## TaCoIrZn (F-43m)
r²SCAN results
bulk modulus B0: 231 GPa